With PBEsol, we obtain for the band of the scissor of NH2 bonded to Si (3 modes per cell) at the reacting site after the step N-H* + Hf(NMe2)4 → N-Hf(NMe2)3* + HNMe2 on β-Si3N4(0001) with 6.0 NH2 and 6.0 NH per nm² (1.5 nm² cell) (remark: not checked against measurements; the product may have lower forms; rough, from few k-points) an in-plane IR intensity per cell (x + y) of 41 km/mol.
Calculations on the gas-phase protolysis TaH3Cp2 + HBr → TaH2Cp2Br + H2 with ωB97X-D3(BJ) yield a length of the newly formed Ta–Br bond in the first product of 2.66 Å, a Mayer bond order of the new Ta-Br bond in the first product of 0.82, a Hirshfeld charge of Ta in the first product of 0.33 e, a length of the new H-H bond in the second product of 0.76 Å and an order of the new H–H bond in the second reaction product from Mayer analysis of 1.00.